DFT results

r²SCAN+rVV10 run on Bi1 Br8 Cs1 Zn2 in #148 finished: average Bader volume per Cs atom = 39.4 Å³, average Bader volume per Bi atom = 22.0 Å³, average Bader volume per Zn atom = 13.9 Å³, average Bader volume per Br atom = 37.2 Å³
r²SCAN run on Au1 K1 S3 Zr1 in #11 finished: average Bader volume per K atom = 21.2 Å³, average Bader volume per Au atom = 21.9 Å³, average Bader volume per Zr atom = 12.5 Å³, average Bader volume per S atom = 29.2 Å³
r²SCAN run on Sc3Cu4Ge2 in P-62m finished: average Bader volume per Sc atom = 11.1 Å³, average Bader volume per Cu atom = 15.8 Å³, average Bader volume per Ge atom = 22.9 Å³
r²SCAN run on Cu1 N1 Pt1 Sr2 in #123 finished: average Bader volume per Sr atom = 17.9 Å³, average Bader volume per Pt atom = 34.8 Å³, average Bader volume per Cu atom = 17.1 Å³, average Bader volume per N atom = 14.7 Å³
r²SCAN run on Ag2 Ir1 Sc3 in #65 finished: average Bader volume per Sc atom = 11.1 Å³, average Bader volume per Ir atom = 28.3 Å³, average Bader volume per Ag atom = 25.4 Å³
r²SCAN+rVV10 run on As1 Se6 Y3 in #36 finished: average Bader volume per Y atom = 15.4 Å³, average Bader volume per As atom = 20.8 Å³, average Bader volume per Se atom = 32.2 Å³
r²SCAN run on Ni1 Pd1 Rh1 Zr1 in #47 finished: average Bader volume per Zr atom = 12.1 Å³, average Bader volume per Ni atom = 12.8 Å³, average Bader volume per Rh atom = 17.2 Å³, average Bader volume per Pd atom = 16.8 Å³
r²SCAN run on Pt1 Sr1 in #62 finished: average Bader volume per Sr atom = 19.5 Å³, average Bader volume per Pt atom = 33.3 Å³
r²SCAN run on Ge6 Mg1 V6 in #191 finished: average Bader volume per Mg atom = 5.7 Å³, average Bader volume per V atom = 11.1 Å³, average Bader volume per Ge atom = 20.8 Å³
r²SCAN run on Au1 P2 Sn1 in #12 finished: average Bader volume per Au atom = 22.5 Å³, average Bader volume per Sn atom = 21.7 Å³, average Bader volume per P atom = 19.8 Å³
r²SCAN run on As3 C3 Hf4 Ta2 in #15 finished: average Bader volume per Hf atom = 12.3 Å³, average Bader volume per Ta atom = 13.2 Å³, average Bader volume per C atom = 13.7 Å³, average Bader volume per As atom = 21.8 Å³
r²SCAN+rVV10 run on CaAu2Sb2 in P21/m finished: average Bader volume per Ca atom = 14.8 Å³, average Bader volume per Au atom = 26.5 Å³, average Bader volume per Sb atom = 28.3 Å³
r²SCAN+U run on Ba10 Cu1 O20 Ru4 in #87 finished: average Bader volume per Ba atom = 23.0 Å³, average Bader volume per Cu atom = 8.8 Å³, average Bader volume per Ru atom = 10.1 Å³, average Bader volume per O atom = 13.1 Å³
r²SCAN+U run on Ca1 Cr1 F7 Sr1 in #62 finished: average Bader volume per Sr atom = 16.8 Å³, average Bader volume per Ca atom = 11.7 Å³, average Bader volume per Cr atom = 7.4 Å³, average Bader volume per F atom = 15.2 Å³
r²SCAN run on calcite calcium carbonate in #167 finished: average Bader volume per Ca atom = 12.0 Å³, average Bader volume per C atom = 3.2 Å³, average Bader volume per O atom = 15.4 Å³
r²SCAN run on Ba1 Y1 Zn2 in #123 finished: average Bader volume per Ba atom = 30.0 Å³, average Bader volume per Y atom = 18.2 Å³, average Bader volume per Zn atom = 30.7 Å³